BeCd2O3 (Cmc21, No. 36) by r²SCAN -> effective mass of electrons 0.25 mₑ
In2Ga2BAs5 (I-4m2) by r²SCAN+D3(BJ) (remark: doubtful: the gap is so narrow that the bands may be inverted) -> effective mass of electrons 0.04 mₑ
ordered Sn0.8Ge0.2SSe (Cm, No. 8) by HISS+SOC -> effective mass of electrons 0.45 mₑ
Ga6Te4SeS (Cm, No. 8), two-dimensional structure, 2-layer by r²SCAN+D3(BJ) -> effective mass of electrons 0.35 mₑ
ZrSe2 (R-3m, No. 166), two-dimensional structure, 4-layer by r²SCAN+D3(BJ)-ATM (remark: doubtful) -> effective mass of electrons 0.39 mₑ
Li12TaBi3O16 (R3m, No. 160) by GGA-PBEsol -> effective mass of electrons 0.61 mₑ
ScSbS3 (P21/m), sheet, 2 layers by r²SCAN+rVV10 -> effective mass of electrons 0.55 mₑ
CdSnO3 (R3c) by HSE -> effective mass of electrons 0.21 mₑ
MgBeZn2Te4 (P3m1, No. 156) by HSE -> effective mass of electrons 0.16 mₑ
Sr2ZnNAs (P21/m, No. 11) by GGA-PBEsol -> effective mass of electrons 0.64 mₑ
ordered W0.6Mo0.4S1.4Se0.6 (Cm, No. 8), two-dimensional structure, 2-layer by r²SCAN+D3(BJ) -> effective mass of electrons 0.41 mₑ
WMoSSe3 (P21/m), sheet, 2 layers by r²SCAN+D3(BJ) (remark: doubtful) -> effective mass of electrons 0.82 mₑ
ScNbO4 (Cmmm, No. 65) by GGA-PBEsol -> effective mass of electrons 0.82 mₑ
BeTl2SiTe4 (I-42m, No. 121) by r²SCAN+SOC -> effective mass of electrons 0.43 mₑ
Hf3S5Te (P31m, No. 157), two-dimensional structure, 4-layer by mBEEF -> effective mass of electrons 0.45 mₑ
CdBr2 (R-3m), sheet, 2 layers by r²SCAN+rVV10 -> effective mass of electrons 0.32 mₑ
RbSnInCl6 (P312) by MS1 -> effective mass of electrons 1.23 mₑ
AgIBr2 (C2/m, No. 12) by rMGGAC (remark: doubtful) -> effective mass of electrons 0.47 mₑ
Ga3AlBAs5 (Cm, No. 8) by r²SCAN -> effective mass of electrons 0.30 mₑ
Al2Se5 (Cc) by rev-vdW-DF2 -> effective mass of electrons 0.30 mₑ
Nb2CoIrPb2 (P-4m2, No. 115) by HSE -> effective mass of electrons 0.86 mₑ
Be8Se5O3 (Cm, No. 8) by GGA-PBEsol -> effective mass of electrons 0.41 mₑ
CdZn2SSe2 (I-4m2, No. 119) by GGA-PBEsol -> effective mass of electrons 0.10 mₑ
In4TeS3 (Pm) by r²SCAN -> effective mass of electrons 0.35 mₑ